Compound, System, Theory, Remark, Initial-state Ga 1s binding energy relative to the average for gallium in the defect-free film [eV], Defect-induced initial-state shift in the Ga 1s binding energy of the same atom [eV]
a-InGaZnO4 model prepared by cooling at 3 K/ps, "Ga atom (bonded to 4 O; 3.85 Å from the defect) at an O vacancy holding one H (charge -1; as H on metal; the missing O was bonded to 2 In and 1 Ga; nearest metals Ga at 1.5 Å, In at 1.8 Å, In at 2.3 Å, Zn at 3.1 Å and Zn at 3.2 Å)", DFT-r2SCAN, "not checked against measurements; a learned potential made the glass; it may ionize in a larger cell; metals trap two of the electrons, and in HSE06 such forms are almost never as stable as charge +1; without the cell's charged background, about 0.2 eV higher per unit of positive charge; with the core hole its sign may differ", -0.01, -0.23